First-principles data

## cubic W in #229, aluminum atoms randomly occupying tungsten lattice sites, concentration of 6.0 per 100 host sites
r²SCAN on PBEsol geometries results
N(EF): 0.39 states/(eV atom)